First-principles data

Task: estimate the PBEsol on rescaled r²SCAN geometries result for cleavage fracture on a (100) plane decorated with La_Mo substitutional defects in molybdenum in Im-3m (Γ_La = 2.52 nm⁻² (1 per 4 primitive 2D cells), cell charge q = 0, cleaved between atomic planes spaced by 1.58 Å) (remark: the same calculation in r2SCAN missed its lab check; may be of another magnetic state).
Answer: change in the relaxed work of separation per La atom (its segregation energy from the crystal to the new surface, negative if it embrittles) -4.95 eV and relative change in the relaxed work of separation (from the pure crystal's) -28.6 %